[DD-r2SCANH with spin-orbit coupling] BiTeO4 (space group #9): DD-r²SCANH direct–fundamental gap difference Eg,dir − Eg = 0.13 eV
[DD-r2SCANH with spin-orbit coupling] aluminium arsenate (space group #82): DD-r²SCANH direct–fundamental gap difference Eg,dir − Eg = 0.00 eV